Calculated properties

Within r2SCAN, lutetium at the yttrium position in MgYAg6 (#12) (site fraction 1/4) is found to have an electronic DOS in a window of about ±0.4 eV centered on the Fermi energy of 0.358 states/eV per atom. Within r2SCAN, a neutral vacant selenium site (site 3 of 3) in Sc6SnSe5 (#12) (cell size N_atoms = 36) is found to have an electronic DOS in a window of about ±0.4 eV centered on the Fermi energy of 0.532 states/eV per atom. Ru substituting for Rh (site 2 of 3) in Sr2Rh4InAs3 (C222) (1 in 12) was studied in PBEsol, where its electronic DOS in a window of about ±0.4 eV centered on the Fermi energy equals 0.557 states/eV per atom. Within TM, a neutral native gold interstitial in Pd6AuSn12 (#148) (cell size N_atoms = 38) (remark: doubtful) is found to have an electronic DOS in a window of about ±0.4 eV centered on the Fermi energy of 0.447 states/eV per atom. Neutral carbon at an interstitial site in Sc2ZrNiCu2Al3 (#38) (cell size N_atoms = 36) was studied in HSE06, where its electronic DOS in a window of about ±0.4 eV centered on the Fermi energy equals 0.438 states/eV per atom. A neutral vacant scandium site in Sc4Ru3Co (#139) (cell size N_atoms = 32) was studied in r²SCAN+rVV10+SOC, where its electronic DOS in a window of about ±0.4 eV centered on the Fermi energy equals 0.888 states/eV per atom. Ruthenium at the iron position in Y2NbFeSi2 (#115) (site fraction 1/4) was studied in LDA, where its electronic DOS in a window of about ±0.4 eV centered on the Fermi energy equals 0.950 states/eV per atom, its spin polarization near the Fermi level equals -5.42 %, its total spin magnetic moment of the cell equals 4.737 Bohr magnetons and its highest spin moment of any atom equals 1.922 Bohr magnetons. Within HSEsol, lead at the antimony position in ordered LaNi2Sb0.5As1.5 (#115) (site fraction 1/4) is found to have an electronic DOS in a window of about ±0.4 eV centered on the Fermi energy of 0.396 states/eV per atom. Within HSE12s, a neutral native aluminum interstitial in In2AlSb3 (#59) (cell size N_atoms = 24) is found to have an electronic DOS in a window of about ±0.4 eV centered on the Fermi energy of 0.325 states/eV per atom. TaWMo2N4 (P-3m1) was studied in r²SCAN+rVV10, where its electronic DOS in a window of about ±0.4 eV centered on the Fermi energy equals 0.347 states/eV per atom. Within HSE06, Ta3MoAsP3 (#38) is found to have an electronic DOS in a window of about ±0.4 eV centered on the Fermi energy of 0.274 states/eV per atom. Within r²SCAN+D3(BJ), a neutral vacant tellurium site (next to 3 Zr) in ordered Hf0.8Zr0.2S1.6Te0.4 (#156) (cell size N_atoms = 45) is found to have an electronic DOS in a window of about ±0.4 eV centered on the Fermi energy of 0.283 states/eV per atom.